First-principles data

Q: What does PET-OMat-S (machine-learned potential) give for ordered Si0.5Sn0.5 (space group Fm-3m)?
A: The energy relative to the P-3m1 structure is 117.8 meV/atom.

Task: estimate the r²SCAN+D3(BJ) result for BiSe (space group Fm-3m) (remark: doubtful: it includes the strain energy of another functional's geometry).
Answer: energy relative to the P-3m1 structure 202.7 meV/atom